amorphous In-Zn oxide (In:Zn = 1:3), Zn atom (bonded to 3 O and 1 H; to 4 O without the defect; 2.14 Å from the defect) at an O vacancy holding one H (charge +1; as H on metal; the missing O was bonded to 4 Zn; nearest metals Zn at 1.9 Å, Zn at 2.0 Å, Zn at 2.1 Å, Zn at 2.7 Å and Zn at 3.4 Å) / HSE06 on r2SCAN geometries (remark: such values missed their lab check; a learned potential made the glass) / electric quadrupole interaction constant C_Q(⁶⁷Zn): 35.1 MHz
freestanding (10-10)-oriented film of wurtzite GaN (P63mc, 6 cation layers thick), 2×1 cell, bare, doped with 1 Al for Ga per 33 Å² cell, dopants in the second cation layer / r2SCAN+rVV10 (remark: not checked against measurements) / solution energy (taking up wurtzite AlN and giving off wurtzite GaN): 0.037 eV per Al / doping-induced shift of the dopant-side vacuum level relative to the far-side vacuum level: -0.03 eV
the reaction Co(EtCp)2* → Co(cyclo[C(CHCH3)CHCHCHCH])(EtCp)* + H* on Co(0001) / rev-vdW-DF2 (remark: this method puts whole depositions too far uphill; an adsorbate's ring lies on the surface, and has nearly left its metal) / Δ_rE for separately adsorbed species: -0.95 eV
InGaZnO4:Sb (R3m) at a doping concentration of 4.9×10²⁰ cm⁻³ (4% of Zn replaced), crystal with Ga and Zn in separate layers, periodic array of neutral dopants, at the undoped r2SCAN lattice, site symmetry m, no spin-orbit coupling / LAK on r2SCAN geometries (remark: not checked against measurements) / penetration of the Fermi level into the rigid conduction band of the undoped host filled with as many electrons: 0.762 eV / D(E_F) for rigid bands of the pure host at matched electron density: 1.2e+21 per eV per cm³
all-amorphous HfO2-on-InGaZn4O7 stack, N on O's site with added H (charge +6; 4.0 Å into the amorphous InGaZn4O7 from the interface; nearest its centre are Zn at 1.7 Å, O at 1.8 Å and H at 2.1 Å) in a stack / PBEsol on HSE06 geometries (remark: atoms' shifts narrowly missed their lab check; one small model of the interface; includes a wider rearrangement of the stack; an unsure alignment; atoms move off their sites) / defect-induced Zn 2p BE shift in the initial-state approximation (one atom, 4.1 Å from the defect center): 0.91 eV / defect-induced Zn 2p BE shift in the initial-state approximation (one atom, 4.3 Å from the defect center): 0.20 eV / defect-induced Zn 2p BE shift in the initial-state approximation (one atom, 4.4 Å from the defect center): 0.53 eV / defect-induced O 1s BE shift in the initial-state approximation (one atom, 4.5 Å from the defect center): 0.43 eV / defect-induced O 1s BE shift in the initial-state approximation (one atom, 4.9 Å from the defect center): 0.49 eV
a shorted capacitor of wurtzite Al0.67Sc0.33N (0001) on Pt(111) and under W-ended WN(0001), 8 cation planes thick, ordered alloy with zigzag chains of the rarer cation, fcc Pt and NiAs-type WN strained to fit the film, abrupt single-domain model, polarized toward the top interface / spin-polarized r2SCAN+rVV10 on geometries relaxed without spin (remark: the same calculation in HSE06 missed its lab check) / E_C − E_F at the interface that the polarisation points away from: 1.81 eV / Φ_n (P pointing toward the interface): 1.51 eV / hole barrier Φ_h at the interface with negative bound polarization charge: 1.42 eV / hole SBH at the interface on the head side of the polarization vector: 1.73 eV
amorphous ternary oxide containing indium and zinc in a mole ratio of 1 to 2, O atom (bonded to 1 In and 3 Zn; 3.58 Å from the defect) at an O vacancy (charge 0; the missing O was bonded to 2 In and 2 Zn; nearest metals In at 1.7 Å, Zn at 2.1 Å, Zn at 2.4 Å, In at 2.6 Å and Zn at 3.2 Å) / r²SCAN (remark: such values missed their lab check; a learned potential made the glass; it may ionize in a larger cell) / ¹⁷O NMR quadrupolar coupling parameter C_Q: -2.10 MHz / electric field gradient asymmetry parameter: 0.60
subsurface interstitial Cl under the Si-terminated NbSi2(10-12) surface, 1.0 Cl atoms/nm², most stable site 2.15 to 4.3 Å deep / BEEF-vdW on rescaled rev-vdW-DF2 geometries (remark: the same calculation in rev-vdW-DF2 missed its lab check on pure metals; metastable, as a structure with a displaced host atom lies over 1 eV lower) / solution energy E_sol of Cl relative to HCl(g) − ½ H2(g) (E_sol < 0 exothermic): 6.42 eV
Cl loss from SiCl4* to give SiCl3* and Cl* on the Si-terminated (112) facet of tetragonal-phase WSi2 already covered by 8.0 Cl adatoms per nm², 1.24 nm² cell / optB88-vdW//rev-vdW-DF2 (remark: the same calculation in rev-vdW-DF2 missed its lab check on clean surfaces' barriers; the surface itself rearranges; the layer has a lower arrangement that the search missed; the barrier may be too high, as the path starts above the reactants' lowest state; the layer rearranges into a higher form than its reference, and a lower one may exist; may include a further rebuilding of the surface) / activation energy from the adsorbed reactant: 3.02 eV
surface reaction cod* + O* → cyclo[CH2CH2CHCHCH2CHCHCH]* + OH* on the (111) facet of Pt, cod: 1,5-cyclooctadiene / harmonic transition-state theory on optB88-vdW//rev-vdW-DF2 (remark: the same calculation in rev-vdW-DF2 missed its lab check on barriers) / base-10 logarithm of the per-site forward rate constant in s⁻¹ at 200 °C and unit coverages: 3.6 / base-10 logarithm of the per-site forward rate constant in s⁻¹ at 300 °C and unit coverages: 5.2 / base-10 logarithm of the per-site forward rate constant in s⁻¹ at 400 °C and unit coverages: 6.4 / log10 of the reverse reaction rate per site in s⁻¹ at unit coverages and 300 °C: 2.9
θ-Al2O3 (C2/m), Pd migration by the interstitial mechanism, path: the lowest for long-range travel along one line, charge +2 / r²SCAN (remark: not checked against measurements) / barrier height for migration: 1.03 eV
magnesium monoxide (MgO), palladium substitutional on magnesium, net spin 0 μB at charge +2 and 1 μB at charge +1 / DD-r2SCAN (remark: such values missed their lab check) / emission linewidth at 0 K for hole capture by the +1 charge state: 0.74 eV
isolated Mo adatom on the single-layer Cu0.75Mo0.25/Cu(111) surface alloy / r2SCAN+rVV10 (remark: this method missed its lab check on metal adatoms; functionals disagree on its spin; the added element's arrangement is assumed) / E_ads (vs. isolated atom, negative = bound): -3.926 eV
hafnium zirconate (HfZrO4) (Pc, monoclinic), complex formed by a tantalum substitutional on hafnium and a lanthanum substitutional on hafnium, polar orthorhombic phase, Hf and Zr in alternate (001) planes, charge -2, atom: Ta with 7 O at 1.99 to 2.46 Å, part of the defect / PBEsol ΔSCF on r2SCAN geometries (remark: such values missed their lab check, which had only other elements; the ground state's spin is unsure; the frozen core may make Ta's shifts 10 to 20% too large; less sure, as charge may have moved towards the hole) / Ta 4f core-level binding energy shift relative to substitutional Ta on the Hf site in charge state +1: -2.00 eV
YAl3N4 (Cm, monoclinic), rhodium substitutional on yttrium, an ordered alloy / r²SCAN (remark: the spin is unsure) / Rh local moment for q = +1 (PAW sphere): 0.53 μ_B / Rh local moment for q = -1 (PAW sphere): 1.85 μ_B / Rh local moment for q = -3 (PAW sphere): 0.66 μ_B
pristine β-Ga2O3(010), Si atom (in Cl4Si2; bonded to 2 Cl and Si, and to O of the surface; Si-Cl 2.04 Å, Si-Si 2.36 Å, Si-surface O 1.60 Å) of reacted Si2Cl6 (split into Cl4Si2 (on O) and 2 × Cl (on Ga)), coverage 0.73 per nm² / r2SCAN ΔSCF on r2SCAN+rVV10 geometries (remark: not checked against measurements; the surface is metastable, as it has a lower form; other products may be lower) / Si 2p3/2 core-level shift with respect to Si bound to 3 Cl and another Si in gaseous Si2Cl6: -1.71 eV / ΔBE_initial-state(Si 2p3/2) vs. Si bonded to 3 Cl and Si in Si2Cl6(g): -0.93 eV / Si 2p3/2 final-state shift vs. Si with 3 Cl and one Si as nearest neighbors in Si2Cl6 vapor: -0.78 eV
clean TiN(100), Cl atom (in Cl3Ti; bonded to Ti, and to Ti of the surface; one of 3 alike) of the adsorbed product of the step TiCl4 → TiCl3* + Cl*, coverage 0.86 per nm² / RPBE ΔSCF on r2SCAN+rVV10 geometries (remark: not checked against measurements; not fully relaxed in its magnetic state; the product may have lower forms) / Cl 2p3/2 binding energy shift relative to Cl bonded to Ti in gas-phase TiCl4 (work function of the adsorbate-free surface added): -3.99 eV
gaseous SiH2(SH), name: dihydrido(sulfanyl)silicon / binary-encounter-Bethe (BEB) theory on G0W0 levels//ωB97X-D3(BJ) (remark: not checked against measurements) / total EI cross section (10 eV): 0.244 Å² / total EI cross section (12 eV): 0.757 Å² / total EI cross section (15 eV): 2.11 Å² / total EI cross section (20 eV): 4.38 Å² / total EI cross section (30 eV): 7.16 Å² / total EI cross section (50 eV): 8.77 Å²
reaction Ru(MeCp)2* → Ru(cyclo[C(CH2)CHCHCHCH])(MeCp)* + H* on Ru(0001) precovered with 7.5 O per nm², 1.59 nm² cell / harmonic transition-state theory on optB88-vdW//rev-vdW-DF2 (remark: the same calculation in rev-vdW-DF2 missed its lab check on clean surfaces' barriers; the barrier may be too high, as the path starts above the reactants' lowest state; any barrier to entering the layer is left out; may be too fast, as any rise to the separated fragments isn't counted) / log10 of the reactive sticking coefficient at 300 °C, neglecting site blocking by the layer: -0.6
CH3CH2I* → CH2CH2I* + H* on Ir(111) already carrying 7.8 × 10¹⁴ Cl adatoms/cm², 1.03 nm² cell / rev-vdW-DF2 (remark: this method missed its lab check on clean surfaces' barriers; the barrier may be too high, as the path starts above the reactants' lowest state; the layer rearranges into a higher form than its reference, and a lower one may exist; the search may have missed a lower arrangement of the layer) / activation energy from the adsorbed reactant: 1.27 eV / reverse barrier height, E_b,rev, from products at infinite separation on the surface: 0.26 eV / apparent activation energy relative to the gas-phase reactant: 0.80 eV / transition-state energy relative to that on the clean surface, both referenced to the gas phase: 1.76 eV
Q³ α-cristobalite SiO2(101) surface (4.9 SiOH nm⁻²), band of the O-H stretch of weakly hydrogen-bonded OH bonded to Si (one mode per cell) at the reacting site after the step O-HfCl3* + glycol → O-HfCl2(OCH2CH2OH)* + HCl (earlier: HfCl4 binds at O-H and loses Cl as HCl), 1.6 nm² cell / r2SCAN+rVV10 (remark: the product may have lower forms) / mean internuclear distance r of the bonds taking part in the stretch: 0.966 angstrom / longitudinal Cartesian force constant between the bonded atoms: 48.2 eV/Å² / d(H···O): 2.48 angstrom
hydroxylated monoclinic HfO2(-111) surface with terminal and bridging OH densities of 2.3 and 2.3 nm⁻², respectively, reaction O-GaEt2* + H2O → O-GaEt(OH)* + C2H6 (co-reactant's ligand exchange; following O-H* + GaEt3 → O-GaEt2* + C2H6; the grafted Ga is bonded to one O and one OH of the surface), 1.31 nm² cell / r2SCAN+rVV10 (remark: the saddle covers only a later part of the step) / ΔZPE‡ (transition state minus adsorbed state): -0.12 eV / zero-point energy correction to the transition-state energy relative to the separated reactants: 0.00 eV
AlH(CH3)2* on Al-terminated Ni2Al3(10-11) / rev-vdW-DF2 (remark: this method missed its lab check on binding energies) / free energy of adsorption with harmonic vibrational contributions at 200 °C and 10 Pa: -0.53 eV / free energy of adsorption with harmonic vibrational contributions at 300 °C and 10 Pa: -0.27 eV / free energy of adsorption with harmonic vibrational contributions at 400 °C and 10 Pa: -0.02 eV
MgZnO2 (Pmc21, orthorhombic), gold substitutional on zinc, an ordered alloy / r²SCAN (remark: the spin is unsure) / N_unpaired (q = +2): 1 / N_unpaired (q = 0): 1 / N_unpaired (q = -1): 0.0 / Au local moment for q = +2 (PAW sphere): 0.19 μ_B / Au local moment for q = 0 (PAW sphere): 0.40 μ_B